When BiTh2N2 (I4/mmm) is calculated with r²SCAN, the modulus of rigidity is 38 GPa and the Young's modulus is 96 GPa.
When Cu3PO4 (P-3m1) is calculated with HSE, the calculated smallest direct gap is 2.46 eV.
We ran r²SCAN on PbSiF₆ (lead fluorosilicate) (#148) and found that its crystal density is 5.33 g/cc, its energy relative to competing phases is 22 meV atom⁻¹ and its E_coh is 4.73 eV atom⁻¹.
When RhPdAs (P4/nmm) is calculated with derived from the RPA on a second structure type (on r2SCAN's orbitals), the absolute value of the energy difference ΔE with respect to the half-Heusler (C1_b) polymorph in the random-phase approximation is 115 meV atom⁻¹.
When MnMg₂F₆ (#162) (start: HSE06) is calculated with G₀W₀@HSE06, the HSE06+G0W0 band gap is 9.30 eV, the minimum direct quasiparticle gap within a single spin channel (G_0W_0, HSE06 starting point) is 9.30 eV, the exchange splitting of the conduction band minimum from G0W0 on top of HSE06 is 0.00 eV and the VBM exchange splitting ΔEex (G₀W₀/HSE06) is 0.00 eV.
When InRu₃V₂ (#123) is calculated with r²SCAN, the mean atomic volume is 14.5 Å3/atom.
We ran r2SCAN+rVV10 on chalcopyrite zinc tin arsenide (213) (#122) and found that its surface energy per unit area is 0.92 J/m2.
When Ba3CrO5 (I4/mcm) is calculated with r2SCAN+U, the net magnetic moment μ is 0.00 μB/atom.
We ran r²SCAN on Ta2CrOs (Fm-3m) and found that its net magnetic moment μ is 0.00 μB/atom.
We ran r²SCAN on InLa₂Ge₂ (211) (#127) and found that its work function φ is 3.40 eV.
We ran r²SCAN on Ga₂MgSiN₄ (110) (#121) and found that its surface energy per unit area is 2.15 J/m2.
We ran r²SCAN on Zr₂ScN₂ (#71) and found that its formation energy from the elements is -1.60 eV atom⁻¹.